Within DFT (r2SCAN), an In atom (bonded to 5 O; 3.55 Å from the defect) at an O vacancy (charge 0; the missing O was bonded to 1 In, 1 Ga and 2 Zn; nearest metals Ga at 1.5 Å, In at 1.9 Å, Zn at 2.2 Å, Zn at 2.5 Å and In at 3.5 Å) in amorphous InGaZnO4 (cooled at 270 K/ps) (remark: such values missed their lab check, which had only other elements; a learned potential made the glass) is found to have a ¹¹⁵In NQCC (C_Q) of -116 MHz and a quadrupolar asymmetry parameter ηQ of 0.54.